At the B3LYP-D4/C-PCM level, the intermediate in the aqueous oxidation of the Ge-Si bond of GeHF2-SiH3 (a cluster model of SiGe) by peracetic acid (3 further explicit waters, etchant at 1 mol/L, multistep oxidation; at this point: with the bond whole) shows a Ge-Si distance (bond to the leaving group) of 2.419 Å. According to rev-vdW-DF2, WOI2 adsorbed on Si-terminated tetragonal WSi2(112) (remark: this method missed its lab check; the surface itself rearranges; some starts fell apart, so it may be short-lived) has an adsorption energy (negative if bound) of -4.73 eV and a formation energy (against W(s), HI(g), H2O(g) and H2(g)) of -3.22 eV. At the ωB97M-V/SMD//B3LYP-D4 level, the third intermediate in the aqueous cleavage of the Si-N bond of Si(NH2)F2-NH2 (a cluster model of silicon nitride) by water (helped by H3PO4) (3 further explicit waters, etchant at 1 mol/L, associative path; at this point: adduct) shows a Si-N Wiberg bond order (bond to the leaving group) of 0.47, an intrinsic atomic orbital charge on the central Si of 1.90 e and an intrinsic atomic orbital charge on the leaving N of -0.76 e. According to rev-vdW-DF2, the loss of one H atom from adsorbed CH3NC(CH3)NCH2 to the Al/Rh-terminated RhAl(110) surface, leaving CH3NC(CH3)NCH* and H* (remark: this method missed its lab check) has an activation barrier from the adsorbed reactant of 0.71 eV and an energy of the transition state relative to the gas-phase reactant of -1.89 eV. According to r2SCAN-D4/SMD//B3LYP-D4, rupture of the silicon–carbon bond of the low-k organosilicate model compound SiF3-CH3 by HF in an aqueous medium (6 further explicit waters, etchant at 1 mol/L, associative path) (remark: this method missed its lab check; the change with temperature is unreliable) has a log10 of the Eyring rate per bond in s⁻¹ (80 °C, 1 mol/L of etchant) of -7.8. According to PBE0-D3(BJ)//ωB97X-D3(BJ), gaseous SiHFI2 (name: fluorodiiodosilane) (remark: not checked against measurements) has an adiabatic electron affinity of 1.26 eV and an anion vertical detachment energy of 2.63 eV. According to r²SCAN, an In atom (bonded to 5 O at 2.08 to 2.23 Å) (the higher in coupling of 2 such) in amorphous In-Ga-Zn oxide (In:Ga:Zn = 10:1:1) (defect-free, quenched sample 4) (remark: such values missed their lab check, which had only other elements; a learned potential made the glass) has a quadrupole coupling C_Q of ¹¹⁵In of 273 MHz and a field-gradient asymmetry η of 0.46. According to r2SCAN on r2SCAN+rVV10 geometries, one HF molecule in B- and P-doped silica glass with B:P:Si = 3:2:14 (simulated as Si28B6P4O75) (at one cell's bottleneck, centred 2.22 Å from the nearest atom of the undisturbed glass, closest contact H to O 2.35 Å) (remark: not checked against measurements; the glass is a bond-switching model; for the intact gas, which may also react with the glass) has a barrier to permeation (highest point of the easiest path through the glass, relative to the free gas) of -0.01 eV and a barrier to diffusion (highest point of the easiest path through the glass, relative to the lowest site) of 0.54 eV. According to r²SCAN, a Ga atom (bonded to 5 O; to 4 O without the defect; 3.24 Å from the defect) at an O vacancy holding one H (charge +1; as H on metal; the missing O was bonded to 1 In and 2 Ga; nearest metals Ga at 1.8 Å, In at 2.1 Å, Ga at 2.8 Å, Ga at 3.2 Å and Ga at 3.2 Å) in amorphous 1:3:2 indium-gallium-zinc oxide (remark: not checked against measurements; a learned potential made the glass; without the cell's charged background, about 0.2 eV higher per unit of positive charge; with the core hole its sign may differ) has an initial-state Ga 1s binding-energy shift (relative to its element's mean in the defect-free film) of 0.10 eV and an initial-state Ga 1s binding-energy shift (relative to the same atom without the defect) of 0.10 eV. According to r2SCAN on HSE06 geometries, chromium substituting for silicon (Cr_Si) in 4H-SiC (4H polytype, charge -1, spin 3/2, on the quasi-cubic site of Si, about Cs symmetry, nucleus: C with 3 Si at 1.82 to 1.85 Å and 1 Cr at 2.03 Å, 2.03 Å from the atom with the most spin) has a net spin on the atom (in its Voronoi cell) of 0.018 electrons. According to ωB97M-V without VV10//ωB97X-D3(BJ), gaseous Ge(OEt)4 (name: tetraethoxygermane) (remark: not checked against measurements) has a mean static electronic polarizability of 21.1 Å³. According to scalar-relativistic PBE0, an isolated pair of neutral Xe and W atoms (lowest electronic state found, relative to the separate atoms) (remark: not checked against measurements; lacks spin-orbit coupling, which matters here) has an interaction energy (2 Å apart) of 6.478 eV, an interaction energy (2.2 Å apart) of 3.161 eV, an interaction energy (2.4 Å apart) of 1.466 eV, an interaction energy (2.6 Å apart) of 0.648 eV, an interaction energy (2.8 Å apart) of 0.279 eV and an interaction energy (3 Å apart) of 0.112 eV. According to r2SCAN+rVV10, the band of the bend of OH bonded to two Al (the 3rd highest in wavenumber of 6 such; one mode per cell) on a-Al2O3 surface at a coverage of 7.2 OH/nm² (1.1 nm² cell) (remark: not checked against measurements; one small patch, and a learned potential made the glass) has an infrared intensity (per cell, field normal to the surface) of 0.1 km/mol. At the ωB97M-V/SMD//B3LYP-D4 with no outer waters level, aqueous [AuBr(H2O)3]²⁺ (square planar, singlet) shows an intrinsic atomic orbital charge on Au of 1.40 e, an intrinsic atomic orbital charge on the Br ligand of -0.27 e, a mean intrinsic atomic orbital charge per water ligand of 0.29 e and an intrinsic atomic orbital charge on the most positive H of 0.480 e. At the LAK + Boltzmann transport with a constant mean free path level, full-Heusler ScPd2Sn (r2SCAN structure) (remark: not checked against measurements) shows a transverse orbital magnetoresistance Δρ/ρ (averaged over three axes, with field times mean free path at 100 T nm) of 0.97 %, a transverse orbital magnetoresistance Δρ/ρ (averaged over three axes, with field times mean free path at 1000 T nm) of 30 %, a longitudinal orbital magnetoresistance Δρ/ρ (averaged over three axes, with field times mean free path at 100 T nm) of 0.66 % and a longitudinal orbital magnetoresistance Δρ/ρ (averaged over three axes, with field times mean free path at 1000 T nm) of 20 %. At the HISS level, a Si dangling bond (backed by three C) near the interface of SiO2 on the polar faces of 4H-SiC (0.8 Å into the 4H-SiC from interface 1, the Si face, (0001), of 4H-SiC against SiO2, total charge 0, reaction: Si• + NH3 → Si-NH2 + H) (remark: one path at one site in one model; an end point may not be fully relaxed; the path dips below its start; not checked against measurements) shows an energy of the initial state relative to the neutral dangling bond alone and NH3 in the gas of 0.31 eV.